DFT results

Calculations on tetragonal dimanganese antimonide in #129 (-2.4% biaxial strain in the (001) plane, other dimensions held) with LDA yield a net magnetic moment of 0.00 μB per atom. As measured, unstrained Mn2Sb (tetragonal, P4/nmm) has a saturation moment per atom of 0.627 μB.